* MnO6PbTe(11-20) surface (P312), 5.1 Å film: PBEsol+SOC (remark: not the ground state; doubtful: it includes the strain energy of another functional's geometry) surface formation energy 1.00 J m-2
* Sc5IrZn4 (P4/mmm), (101) surface, 12.8 Å film: BEEF-vdW (remark: doubtful: it includes the strain energy of another functional's geometry) surface formation energy 1.51 J m-2